- ZnO (zinc(II) oxide), point defect Mn_Zn, charge +2, spin 3/2, about Cs symmetry, nucleus: Zn with 4 O at 1.93 to 2.15 Å, 3.27 Å from the atom with the most spin: HSE06 (remark: the isotropic part lacks core polarization) isotropic part of the zinc-67 hyperfine coupling 1.62 MHz, b(⁶⁷Zn) (hyperfine convention A∥ = a + 2b) 0.19 MHz